First-principles data

PET-OMat-S (machine-learned potential) predicts that cubic ZrMoV4 (F-43m, cubic) has a longitudinal speed of sound in a polycrystal of 5.191 km/s, a transverse speed of sound in a polycrystal of 1.967 km/s and an elastic Debye temperature of 266.9 K.

PET-OMAD-S (machine-learned potential) gives tetragonal NaMgBN2 (I-4m2, tetragonal) (remark: without LO-TO splitting) a top optical phonon of 1673 cm⁻¹.

DFT-PBEsol predicts that trigonal MgZn5O6 (P3m1, trigonal) (remark: doubtful) has a static permittivity of 9.3.

r2SCAN+SOC predicts that tetragonal LaPdSiN (P4/nmm, tetragonal) has a calculated band gap of 0.00 eV.

DFT-HSE06 gives WNbCSi (Pmm2) a calculated band gap of 0.00 eV.

PBEsol+DMFT predicts that monoclinic Na2TiCrS4 (P2/m, monoclinic) has a largest lasting moment of a d shell in the paramagnet of 3.269 μB and a largest instantaneous moment of a d shell of 3.473 μB.

DFT-r2SCAN predicts that Cu3In (P63/mmc) has a volume of 13.8 Å³ per atom.

DFT-r2SCAN gives orthorhombic PdAuCuIn (Pmmm, orthorhombic) a volume of 16.0 Å³ per atom.

optB88-vdW gives Zr3S2Se4 (P-3m1) a calculated smallest direct gap of 0.891 eV.

r2SCAN0 predicts that Li2GaAlSe2S2 (C2) has a calculated band gap of 4.23 eV.

SG4 predicts that tetragonal tantalum hemihydride (I41/amd, tetragonal) has a density of states within about 0.4 eV of the Fermi level of 0.518 states/eV per atom.

r2SCAN+D3(BJ) predicts that orthorhombic Cd2Zn2S3Se (Cmm2, orthorhombic) (+2.4% uniaxial strain parallel to [010]) has a mean electronic relative permittivity of 5.759 and a long-wavelength refractive index (mean over directions) of 2.400.